DFT results

FrBHBr₃ (space group Pnma)
functional: HSE06+D3
computed energy band gap: 5.9 eV

ZnBe₂MoN₄ (space group I-4)
functional: r2SCAN
high-frequency dielectric constant ε_∞ (r2SCAN): 6.95